Calculated properties

* AuCu2 [P-3m1], neutral antisite Cu on the Au sublattice (Cu_Au), calculated in a cell of 27 atoms: GGA-PBE density of electronic states g(E) within roughly 0.4 eV on either side of the Fermi level 0.325 states/eV per atom
* MoSeTe [R3m], two-dimensional crystal, 4 monolayers: GGA-PBEsol (remark: doubtful) electron work function 5.36 eV